Calculated properties

rutile SnO2, substitutional iridium impurity at the tin site (IrSn), charge +1, spin 1, about D2h symmetry, nucleus: Sn with 6 O at 2.06 to 2.12 Å, 3.73 Å from the atom with the most spin, mean of 4 alike; hybrid DFT (HSE06) (remark: the isotropic part lacks core polarization); a_iso(¹¹⁹Sn): 14.1 MHz; anisotropic ¹¹⁹Sn hyperfine coupling constant b (A∥ = a + 2b): 0.40 MHz